{"formula": "amorphous SiO2 with 4.1 OH per nm²", "case": "reaction C5H9O2* + H* → tBuCOOH at a full inhibitor layer of pivalic acid (bound by tBuCOOH + OH* → C5H9O2* + H2O; 2.8 per nm²), 1.45 nm² cell", "xc": "transition-state theory on rev-vdW-DF2//r²SCAN+rVV10", "remark": "r2SCAN+rVV10 missed its lab check on layers' densities and losses; an approximate top, which may be no true saddle; an unconfirmed saddle; one patch of a glass that a learned potential made; the loss may only thin the layer; the saddle covers only part of the step; the slab has a lower form; with estimated vibrations", "log10 of the net rate per site in s⁻¹ at 150 °C, ignoring competing reactions": -1.3, "log10 of the net rate per site in s⁻¹ at 250 °C, ignoring competing reactions": 2.4, "log10 of the net rate per site in s⁻¹ at 350 °C, ignoring competing reactions": 4.7, "log10 of the net rate per site in s⁻¹ at 450 °C, ignoring competing reactions": 6.0}
{"formula": "W(110) (clean surface)", "case": "reaction Mo(CO)6 → Mo(CO)5* + CO* at a full inhibitor layer of thiophene (bound by thiophene → C4H4S*; 2.7 per nm²), A = 1.48 nm², P = 10 Pa", "xc": "transition-state theory on optB88-vdW//r²SCAN+rVV10", "remark": "not checked against measurements; from a constrained structure, not a true saddle; other bonds change too; the top may be a constrained point on the way into the layer; with estimated vibrations", "log10 of the net rate per site in s⁻¹ at 150 °C, ignoring competing reactions": -4.5, "log10 of the net rate per site in s⁻¹ at 250 °C, ignoring competing reactions": -4.1, "log10 of the net rate per site in s⁻¹ at 350 °C, ignoring competing reactions": -3.7}
{"formula": "amorphous Si3N4 with 4.3 NH2 and 4.3 NH per nm²", "case": "reaction C2H3O2* + H* → AcOH at a full inhibitor layer of acetic acid (bound by AcOH + NH2* → C2H3O2* + NH3; 4.3 per nm²), 1.16 nm² cell", "xc": "transition-state theory on ωB97M-V//r²SCAN+rVV10", "remark": "r2SCAN+rVV10 missed its lab check on layers' densities and losses; a higher saddle may lie on the way; its edge-sharing tetrahedra may be unusually reactive; one patch of a glass that a learned potential made; the loss may only thin the layer; the saddle may be that of another motion; the slab has a lower form", "log10 of the net rate per site in s⁻¹ at 150 °C, ignoring competing reactions": -31.4, "log10 of the net rate per site in s⁻¹ at 250 °C, ignoring competing reactions": -21.9, "log10 of the net rate per site in s⁻¹ at 350 °C, ignoring competing reactions": -15.5, "log10 of the net rate per site in s⁻¹ at 450 °C, ignoring competing reactions": -10.9}
{"formula": "Ru(0001) (clean surface)", "case": "reaction acetone → C3H5O* + H* (by C-H scission), A = 1.01 nm², P = 10 Pa", "xc": "transition-state theory on rev-vdW-DF2//r²SCAN+rVV10", "remark": "this method missed its lab check on sticking probabilities; assumes that the H is carried off", "log10 of the net rate per site in s⁻¹ at 150 °C, ignoring competing reactions": 4.5, "log10 of the net rate per site in s⁻¹ at 250 °C, ignoring competing reactions": 4.5, "log10 of the net rate per site in s⁻¹ at 350 °C, ignoring competing reactions": 4.2, "log10 of the net rate per site in s⁻¹ at 450 °C, ignoring competing reactions": 3.8}